{"formula": "ordinary Hf–O bond near the interface between the HfO₂ film and the Si(001) surface", "case": "1.7 Å into the amorphous HfO2 from interface 1, the upper (001) face of Si against HfO2, total charge 0, reaction: among the atoms of Hf-O + H2O, a step that breaks Si-O, Hf-O and O-H and forms Si-O, Si-O and O-H", "xc": "HISS", "remark": "one path at one site in one model; a more direct path may be much lower; the climb out of an intermediate well exceeds this barrier; more than one step, with one saddle converged; not checked against measurements", "activation energy of the reverse reaction [eV]": 0.08}
{"formula": "the gas-phase abstraction VCl4 + H → VCl3 + HCl", "xc": "transition-state theory with Eckart tunneling on ωB97M-V//ωB97X-D3(BJ)", "remark": "not checked against measurements", "log10 of the high-pressure-limit rate constant (cm³ molecule⁻¹ s⁻¹) at 100 °C": -11.9, "log10 of the high-pressure-limit rate constant (cm³ molecule⁻¹ s⁻¹) at 200 °C": -11.4, "log10 of the high-pressure-limit rate constant (cm³ molecule⁻¹ s⁻¹) at 300 °C": -11.1, "log10 of the high-pressure-limit rate constant (cm³ molecule⁻¹ s⁻¹) at 400 °C": -10.8}
{"formula": "rutile TiO2 with 2 Al for Ti and 1 O vacancy in 8 formula units", "case": "lowest arrangement found, (110) film clamped to the lattice of SnO2, space group P1", "xc": "PBEsol", "remark": "not checked against measurements; the film keeps a shear from its dopants' order", "in-plane epitaxial strain applied through basal lattice constant a (positive for tension) [%]": 4.86, "ε_in-plane imposed through lattice constant c (tensile strain positive) [%]": 8.95}
{"formula": "bond scission in SiH₃N(CH₃)₂* to give N(CH₃)₂* and SiH₃* on Si-terminated Mo₃Si(110) with a pre-existing Mo adlayer of 17.7 atoms per nm²", "case": "periodic surface cell of 1.35 square nanometres", "xc": "harmonic transition-state theory on RPBE//rev-vdW-DF2", "remark": "may be too fast, as any rise to the separated fragments isn't counted; further bonds break past the saddle", "base-10 logarithm of the reactive sticking coefficient at 300 °C": 0.0}
{"formula": "rutile SnO2", "sg": "P42/mnm", "case": "Re on Sn's site, charge +2, spin 1/2, about D2h symmetry, nucleus: Sn with 6 O at 2.04 to 2.17 Å, 3.76 Å from the atom with the most spin, mean of 4 alike", "xc": "PBEsol on HSE06 geometries", "remark": "the isotropic part lacks core polarization", "Fermi contact term of the ¹¹⁹Sn hyperfine interaction [MHz]": -86.3, "¹¹⁹Sn dipolar hyperfine coupling T (A∥ = a_iso + 2T) [MHz]": -5.52}
{"formula": "IrO2", "sg": "P42/mnm", "case": "Ag migration by the vacancy mechanism, on Ir's site, paired with a vacancy of Ir", "xc": "r²SCAN", "remark": "this method missed its lab check; a structure wasn't relaxed in its final electronic state", "activation energy of diffusion at a fixed vacancy concentration [eV]": 4.57}
{"formula": "indium gallium zinc oxide (InGaZnO₄)", "sg": "P2/m, monoclinic", "case": "defect pair of a W substitutional on In and a vacant Zn site, Ga/Zn row ordering, q = 0, S = 1/2, In site (6 × O, mean distance 2.19 Å), ~C1 symmetry", "xc": "r²SCAN on HSE06 geometries", "remark": "sensitive to the k-mesh", "combined contribution of all gallium atoms to the net spin magnetisation [electrons]": 0.01, "combined contribution of all indium atoms to the net spin magnetisation [electrons]": 0.05, "combined contribution of all oxygen atoms to the net spin magnetisation [electrons]": 0.20, "combined contribution of all tungsten atoms to the net spin magnetisation [electrons]": 0.73, "combined contribution of all zinc atoms to the net spin magnetisation [electrons]": 0.01}
{"formula": "zinc-blende gallium monoarsenide", "case": "Au substitutional on Ga, charge 0, spin 1, about C3v symmetry, nucleus: As with 4 Ga at 2.45 Å, 6.26 Å from the atom with the most spin, mean of 3 alike", "xc": "PBEsol on HSE06 geometries", "remark": "the ground state is unsure; sensitive to the k-mesh; the isotropic part lacks core polarization; in a test radical the isotropic part was over 25% off the all-electron value", "⁷⁵As isotropic hyperfine coupling constant a_iso [MHz]": 4.92, "⁷⁵As anisotropic hyperfine constant b (A∥ = a + 2b) [MHz]": 4.05}
{"formula": "amorphous phase of In-Ga-Zn-O with 1:1:2 cation stoichiometry", "case": "O atom (bonded to 1 Ga and 2 Zn; 3.17 Å from the defect) at an O vacancy holding two H (charge 0; as two H on metals; the missing O was bonded to 1 Ga and 2 Zn; nearest metals Ga at 1.9 Å, Zn at 1.9 Å, Zn at 2.1 Å, Zn at 3.1 Å and Ga at 3.3 Å)", "xc": "LAK on r²SCAN geometries", "remark": "such values missed their lab check; a learned potential made the glass", "electric quadrupole coupling constant C_Q of the O-17 nucleus [MHz]": 4.29}
{"formula": "4-layer GaSe with AbbA CaaC AbbA BaaB stacking", "case": "stacking sequence read from the bottom up, capital letters denote anions", "xc": "optB86b-vdW", "remark": "not checked against measurements; sensitive to the choice of valence shells", "interlayer binding energy E_b per interface [meV/Å^2]": 18.68}
{"formula": "bare Cu(111)", "case": "N atom (bonded to 2 C and Zr; N-C 1.44 to 1.45 Å, N-Zr 2.05 Å) of intact adsorbed Zr(NMe2)4, coverage 0.67 per nm²", "xc": "r²SCAN ΔSCF on r²SCAN+rVV10 geometries", "remark": "not checked against measurements", "N 1s XPS chemical shift vs. N bonded to 2 C and Zr in gas-phase Zr[N(CH3)2]4 (adsorbate-free surface work function added) [eV]": -0.07, "initial-state part of the N 1s shift (relative to N bonded to 2 C and Zr in gaseous Zr(NMe2)4, after adding the adsorbate-free surface's work function) [eV]": 1.96, "final-state (screening) part of the N 1s shift (relative to N bonded to 2 C and Zr in gaseous Zr(NMe2)4, after adding the adsorbate-free surface's work function) [eV]": -2.03}
{"formula": "Ru(0001), with a quarter layer of O in hcp hollows (2×2)", "case": "C atom (in C6H14NSi; bonded to 3 H and C; one of 4 alike) of reacted SiH3(NiPr2) (split into C6H14NSi (on O and Ru) and 3 × H (on Ru)), coverage 0.99 per nm²", "xc": "RPBE ΔSCF on r²SCAN+rVV10 geometries", "remark": "not checked against measurements; other products may be lower; the hole is probably overscreened in this small cell", "vacuum-referenced C 1s binding-energy shift (work function of the adsorbate-free surface added) vs. gas-phase SiH₃(NiPr₂) (C bonded to 3 H and C) [eV]": -0.63}
{"formula": "solid Ba(C11H21N2)2 (C11H21N2 has SMILES CC(=CC(C)=NC(C)C)[N-]C(C)C)", "case": "hypothetical molecular crystal built by substitution into the Sr analogue's structure, C2/c, 2 f.u. per primitive cell", "xc": "PBE0-D4//rev-vdW-DF2", "remark": "the same calculation in rev-vdW-DF2 missed its lab check on differences between like compounds", "molar sublimation enthalpy Δ_subH_m(298 K) [kJ/mol]": 122.0}
{"formula": "indium monoarsenide (InAs)", "sg": "F-43m, cubic", "case": "stretched along [111] with all other stress components relaxed to a constant 8 GPa hydrostatic pressure, stress and strain in excess of their hydrostatic values", "xc": "RPBE", "true stress at 1% tensile strain [GPa]": 0.92, "true stress at 2.5% tensile strain [GPa]": 2.31, "true stress at 5% tensile strain [GPa]": 4.68, "true stress at 7.5% tensile strain [GPa]": 7.06, "true stress at 10% tensile strain [GPa]": 9.32, "true stress at 12.5% tensile strain [GPa]": 11.4}
{"formula": "clean wurtzite ZnO(10-10) slab", "case": "ordered monolayer of the carboxylic acid C5H10O2 (R-COOH → RCOO* + H*, R = butyl, H* on a surface anion), packing density 2.98 molecules/nm², 1 per supercell", "xc": "rev-vdW-DF2", "remark": "not checked against measurements", "monolayer formation energy per molecule from the uncoated substrate and the vapor (negative values favorable) [eV]": -2.60, "grafting energy per unit area from the vapour onto the ungrafted surface (negative = favourable) [eV/nm²]": -7.7}
{"formula": "Si₀.₅Ge₀.₅(100)-(2×1):H (one H per dimer atom)", "case": "etch step (*Ge)SiH3 + *Ge-H → *Ge + *Ge + SiH4(g) (SiH4 leaving, with a neighbour's H; once the site has reacted with 2 H2), Si center with bond distances of 1.48, 1.48 and 1.49 Å to H and 2.39 Å to Ge before reaction, 2.39 Å bond cleaved, 1.22 nm² simulation cell", "xc": "r²SCAN+rVV10", "remark": "one random arrangement of the alloy", "Si-H distance at the transition state (a bond that the reaction forms) [Å]": 1.53, "scissile Ge–H bond length in the transition structure [Å]": 1.93, "scissile Si–Ge bond length in the transition structure [Å]": 3.21}
{"formula": "cyclo[C(CHCHO)CHCHCHCH]* + O* → cyclo[C(CHCO)CHCHCHCH]* + OH* on Rh(100)", "xc": "harmonic transition-state theory on RPBE//rev-vdW-DF2", "log10 of the forward rate constant in site⁻¹ s⁻¹ at 200 °C and unit coverages": 1.6, "log10 of the forward rate constant in site⁻¹ s⁻¹ at 300 °C and unit coverages": 3.5, "log10 of the forward rate constant in site⁻¹ s⁻¹ at 400 °C and unit coverages": 4.8, "log10(k_rev/s⁻¹) at 300 °C, per site at unit coverages": 2.6}
{"formula": "aqueous cleavage of the Si-O bond of SiF-O at a corner of the cage Si4O6, whose other corners bear H (a cluster model of SiO2) by water (helped by H3PO4)", "case": "3 added explicit waters, c(etchant) = 1 mol/L, along the associative path", "xc": "LC-ωPBE-D3(BJ)/SMD//B3LYP-D4", "remark": "this method missed its lab check", "Gibbs energy change ΔG for forming the prereaction complex from the separated reactants at 25 °C [kJ/mol]": 23.6, "ΔG_TS1 relative to the sum of the isolated reactants (Si–O bond making, T = 25 °C) [kJ/mol]": 33.8, "ΔG(INT1, adduct) at 25 °C relative to separated reactants [kJ/mol]": 18.4, "Gibbs free energy of TS2 (2 H transfers) relative to the separated reactants at 25 °C [kJ/mol]": 31.9, "G(INT2, adduct) − G(separated reactants) at 25 °C [kJ/mol]": 20.4, "G_rel of the 3rd TS (Si–O bond scission with H transfer, T = 25 °C, zero at isolated reactants) [kJ/mol]": 22.1}
{"formula": "α-quartz SiO₂(0001), geminal silanol density 9.7 nm⁻², loaded with 2.8 nm⁻² HF", "case": "one impact of a neutral 50 eV Ar atom, incident along the normal, on a line that passes 1.49 Å from H 2.4 Å above the top and 1.65 Å from O 1.6 Å above the top, slab at 0 K", "xc": "r²SCAN+rVV10 on r²SCAN geometries", "remark": "not checked against measurements; a longer run might end differently; one trajectory, not a mean", "lasting energy change of the relaxed slab holding the Ar and whatever left it, at rest, relative to the untouched slab and the free projectile [eV]": 2.35}
{"formula": "cleavage of the Zr–O bond by aqueous F⁻ in the Zr(OH)₃-OZr(OH)₃ cluster model of ZrO₂", "case": "1 M etchant, 3 more waters treated explicitly, bond from the metal to the incoming group forms first", "xc": "r²SCAN-D4/SMD//B3LYP-D4", "remark": "this method missed its lab check; the change with temperature is unreliable; the metal has fewer neighbors than in many solids, so may react far more easily than its film; the metal may hold too few waters; ωB97M-V's barriers on metals are below measured ones; forms with a further bridge, which can be much lower, were left out", "log10 k (Eyring, per bond, k in s⁻¹, 80 °C, 1 M etchant)": 5.8}
{"formula": "a-In₂O₃", "case": "O atom (bonded to 3 In; 3.53 Å from the defect) at interstitial H (charge -1; as H on metal; nearest metals In at 1.9 Å, In at 2.0 Å, In at 2.8 Å, In at 3.0 Å and In at 3.3 Å)", "xc": "r²SCAN", "remark": "not checked against measurements; a learned potential made the glass; usually not the lowest form at this charge; without the cell's charged background, about 0.2 eV higher per unit of positive charge; with the core hole its sign may differ", "initial-state oxygen 1s core-electron binding energy minus its mean value in the film without defects [eV]": -1.09, "O 1s binding energy shift in the initial-state approximation, relative to the same atom without the defect [eV]": -0.14}
{"formula": "fluorinated m-HfO₂(001) with 7.6 bridging F/nm²", "case": "C atom (bonded to 3 H and Si; one of 3 alike) of intact adsorbed SiMe3(NMe2), θ = 0.95 nm⁻²", "xc": "r²SCAN+rVV10", "remark": "one of several forms of this termination; the surface is metastable, as it has a lower form", "C–H bond length [Å]": 1.09, "C–Si bond length [Å]": 1.86, "height z (z = 0 at the top heavy atom of the adsorbate-free surface) [Å]": 2.3}
{"formula": "rutile germanium(IV) oxide", "sg": "P4₂/mnm, tetragonal", "case": "Ag substitutional on Ge, charge state -1, spin S = 1, roughly D2h local symmetry", "xc": "PBEsol on HSE06 geometries", "combined contribution of all silver atoms to the net spin magnetisation [electrons]": 0.84, "combined contribution of all germanium atoms to the net spin magnetisation [electrons]": 0.03, "combined contribution of all oxygen atoms to the net spin magnetisation [electrons]": 1.12}
{"formula": "titanium(III) nitride (TiN)", "sg": "Fm-3m, cubic", "case": "suspended (100)-oriented film, 1.06 nm in thickness,, 5 atomic planes, ordered array of 5.6 O adatoms per nm² on the upper surface", "xc": "PBEsol on rescaled r²SCAN geometries", "remark": "not checked against measurements; partly reconstructed from the ideal cut", "adsorption energy per O atom relative to ½ O₂ (negative = bound, no ZPE) [eV]": -2.32}
{"formula": "amorphous In-Zn oxide (In:Zn = 1:2)", "case": "O atom (bonded to 4 Zn; 3.49 Å from the defect) at an O vacancy (charge 0; the missing O was bonded to 1 In and 3 Zn; nearest metals Zn at 1.7 Å, In at 2.4 Å, Zn at 2.4 Å, Zn at 2.7 Å and Zn at 3.0 Å)", "xc": "r²SCAN", "remark": "such values missed their lab check; a learned potential made the glass", "electric quadrupole coupling constant C_Q of the O-17 nucleus [MHz]": -2.91, "EFG asymmetry parameter η": 0.68}
{"formula": "gas-phase dissociative electron attachment e⁻ + V(NtBu)I3 → VI3 + NtBu⁻", "xc": "r²SCAN-D4//ωB97X-D3(BJ)", "remark": "not checked against measurements; the double hybrid and the other functionals disagree", "thermochemical threshold at 0 K [eV]": 4.01}
{"formula": "SiO2 on Si0.75Ge0.25(001) strained to Si", "case": "Ge atom (bonded to 3 Si at 2.42 to 2.58 Å; 2.0 Å from the defect's centre; 6.3 Å into the Si0.75Ge0.25 from the interface) at a Ge vacancy (charge 0; 7.7 Å into the Si0.75Ge0.25 from the interface) in a stack", "xc": "HSE06", "remark": "one small model of the interface; the alloy is an ordered stand-in", "ground-state intrinsic atomic orbital charge q_IAO of Ge [e]": -0.06}
{"formula": "inward diffusion of P at the Ni/Si-terminated NiSi(111) surface", "case": "axes b < a < c, 1.3 P atoms/nm², from its most stable site on the surface to that up to 2.15 Å deep", "xc": "RPBE on rescaled rev-vdW-DF2 geometries", "remark": "not checked against measurements; the saddle leads to a state with a displaced host atom", "overall electronic energy barrier (w/o ZPVE) [eV]": 3.29}
{"formula": "SiH₃CH₃* → CH₃* + SiH₃* on silicon-terminated tetragonal MoSi₂(112) with 4.0 preadsorbed N(CH₃)₂/nm²", "case": "periodic surface cell of 1.24 square nanometres", "xc": "harmonic transition-state theory on optB88-vdW//rev-vdW-DF2", "remark": "the same calculation in rev-vdW-DF2 missed its lab check on clean surfaces' barriers; the barrier may be too low, as DFT didn't follow the whole path", "log10 k_f(200 °C) in s⁻¹": -6.8, "log10 k_f(300 °C) in s⁻¹": -3.3, "log10 k_f(400 °C) in s⁻¹": -0.9, "log10 of the reactive uptake coefficient at 300 °C, excluding site blocking by the layer": -15.1}
{"formula": "a-GaZnO (Ga:Zn = 1:5)", "case": "O atom (bonded to 2 Ga and 1 Zn at 1.84 to 1.94 Å), defect-free, melt-quenched sample 7", "xc": "r²SCAN", "remark": "such values missed their lab check; a learned potential made the glass", "electric quadrupole coupling constant C_Q of the O-17 nucleus [MHz]": 5.44, "EFG asymmetry parameter η": 0.72}
{"formula": "vacant O site near the boundary between non-crystalline La₂O₃ and non-crystalline HfO₂", "case": "layer: amorphous HfO₂, distance from interface 2: 5.2 Å, bonded atoms: 3 Hf", "xc": "TASK", "remark": "one site in one model; includes a wider rearrangement of the stack; not converged with the cell's size; the same calculation in HSE06 missed its lab check", "disproportionation energy U_eff for 2 D^q → D^(q+1) + D^(q−1), q = 0 [eV]": 0.54}
{"formula": "a-GaZnO (Ga:Zn = 5:1)", "case": "O atom (bonded to 1 Ga and 2 Zn; to 2 Ga and 1 Zn without the defect; 3.86 Å from the defect) at an O vacancy (charge 0; the missing O was bonded to 2 Ga and 1 Zn; nearest metals Ga at 1.6 Å, Ga at 1.7 Å, Zn at 2.6 Å, Ga at 3.0 Å and Ga at 3.3 Å)", "xc": "HSE06 on r²SCAN geometries", "remark": "such values missed their lab check; a learned potential made the glass", "electric quadrupole coupling constant C_Q of the O-17 nucleus [MHz]": 4.49}